| Formula | System | Functional | DOS within ~0.2 eV of EF [states/eV per atom] |
|---|---|---|---|
| bcc K | (1 1 0) surface plane, d_slab = 18.7 Å | DFT (PBE) | 0.880 |
| Pb | (0001) film, thickness ≈ 15 Å, Sb substituted for the outermost Pb | DFT-LDA | 0.633 |